Calculations on CaRuSn in P4/nmm with DFT-PBEsol yield a compression modulus of 60 GPa.
With DFT (r2SCAN), we obtain for Mg$_2$SeTe(11-20) in R-3m (8.0 Å slab) an ionization potential (IP) of 5.21 eV.
With HSE03, we obtain for Y$_3$MnAl$_3$Si$_2$(10-10) in P-62m (5.9 Å slab) (remark: not the ground state) a mean density of states in a window of roughly ±0.2 eV centred on E$_F$ of 0.313 states/eV per atom, a spin polarisation in the vicinity of the Fermi level of -41.94 % and a largest single-site spin moment (m$_{max}$) of 3.918 μ_B.
With DFT (r2SCAN), we obtain for neutral V$_{\mathrm{Si}}$ (site 5 of 6) in PtPd$_3$Ni$_4$Si$_8$ in Pm (32-atom simulation cell) an average outward relaxation of the first-neighbor shell around the defect of 0.029 Å and a largest displacement of a host atom of 0.125 Å.
With DFT (r2SCAN), we obtain for Cr$_2$Co$_3$Ir$_3$ in Fmmm (remark: doubtful) a V/N of 12.8 Å^3/atom.
With hybrid DFT (HSE06), we obtain for neutral V$_{\mathrm{As}}$ (site 3 of 3) in Ga$_3$Al$_4$As$_7$ in R3 (28-atom simulation cell) a theoretical maximum gap around the Fermi energy of 1.705 eV and a theoretical gap between the highest occupied and lowest unoccupied levels of 0.000 eV.
With hybrid DFT (HSE06), we obtain for the (101) surface of Rb2Hg2SnI4 in I4/mmm (18.8 Å film) a mean nearest-neighbour distance of 3.256 Å, a vertical distance between the film's topmost and bottommost nuclei of 16.59 Å and a shortest interatomic distance of 3.005 Å.
With hybrid DFT (HSE06), we obtain for InAl$_2$As$_3$(0 1 0) in Cc (6.2 Å slab) a theoretical energy gap of 1.10 eV.